Calculated properties

| compound | symmetry | system | method | γ_surf [J/m2] |
|---|---|---|---|---|
| BaCu2Al | R-3m | (11-20)-oriented surface, film thickness 12.8 Å | PET-OMAD-S (machine-learned potential) | 0.9 |
| CaNbO3 | R3c | (11-20)-oriented surface, film thickness 8.3 Å | MACE-MPA-0 (machine-learned potential) | 1.0 |